Simulation summary

When g-C3N4 in P-6m2 (no spin) is calculated with r2SCAN meta-GGA, the energy of formation is 0.35 eV per atom. We ran r2SCAN+rVV10 on LiGe2As3 in Cc and found that its energy of formation is -0.20 eV per atom. When Ti3SnN2 in P63/mmc is calculated with DFT (PBEsol), the energy of formation is -1.43 eV per atom. When rhombohedral SrAl2O4 in R-3m, No. 166 is calculated with r2SCAN meta-GGA, the energy of formation is -3.19 eV per atom. Measurements on SrAl2O4 (P21) find a formation enthalpy of -2338.9 kJ/mol (298 K). When orthorhombic CaNi4C in Cmcm, No. 63 is calculated with r2SCAN meta-GGA, the energy of formation is 0.30 eV per atom. When Heusler Rh2MnGe in Fm-3m is calculated with r2SCAN meta-GGA, the energy of formation is -0.59 eV per atom. We ran r2SCAN meta-GGA on tetragonal Sc4AsSe3 in I4/mmm, No. 139 and found that its energy of formation is -1.79 eV per atom. When MnIn15Se16S8 in P1 is calculated with r2SCAN+rVV10, the energy of formation is -0.61 eV per atom.